First-principles data

Calculations on C8H4Cl2N2 [C2/c] (at a pressure of 2 GPa) with PBEsol0 yield a calculated band gap of 3.82 eV.

With WC, we obtain for Y2Ru3Cu [R-3m] (+1.2% biaxial strain in the (0001) plane) a density of states within about 0.2 eV of the Fermi level of 1.122 states/eV per atom.

Calculations on tungsten molybdenum oxide (W3MoO12) [Pmmm] (+1.6% isotropic strain within the (010) plane) with r2SCAN (remark: doubtful) yield a mean electron effective mass of 0.26 m_e.

With HSE06, we obtain for indium gallium aluminum nitride (InGa3Al4N8) [P3m1] (at a pressure of 3 GPa) a calculated band gap of 2.66 eV.